Q: What does vdW-DF give for Nb4CN3 [Cmmm] (+3% shear strain between [001] and [100])?
A: The calculated bandgap energy is 0.0 eV.

Q: What does rSCAN give for BeSc2P2S [P-6m2, No. 187]?
A: The conduction-band effective mass is 0.65 mₑ.

Task: estimate the DFT-r2SCAN result for Mg14VGa [Amm2, No. 38].
Answer: DOS within ~0.4 eV of E_F 0.404 states/eV per atom, spin polarisation of the electronic states near the Fermi level 5.38 % and maximum local spin moment 2.855 Bohr magnetons

Q: What does DFT-PBEsol give for LuPtSn2 [P4/mmm, No. 123]?
A: The DOS within ~0.2 eV of E_F is 0.454 states/eV per atom and the average electron speed at the Fermi level is 7.021 10⁵ m/s.

Q: What does DFT (LDA) give for Pd2CoAl [P3m1, No. 156] (at p = 2.5 GPa)?
A: The net magnetization is 0.3 μB/atom.

Task: estimate the PBE+U result for FeNi7Ge4O16 [P-1].
Answer: maximum local spin moment 3.740 Bohr magnetons

Q: What does DFT-r2SCAN give for Ir3Ga [Pm-3m]?
A: The DOS within ~0.2 eV of E_F is 1.089 states/eV per atom and the average electron speed at the Fermi level is 3.086 10⁵ m/s.

Task: estimate the DFT-PBE result for Li2SbNbO6 [R-3] (+2% uniaxial strain along [11-20], other dimensions held) (remark: doubtful).
Answer: conduction-band effective mass 0.67 mₑ